Calculated properties

Within SCAN, Pd1 Ta3 V2 (Cmmm) (remark: doubtful: it includes the strain energy of another functional's geometry) is found to have a mixing energy relative to V5Pd and Ta5Pd in the Cmmm structure of 3.548 meV/atom.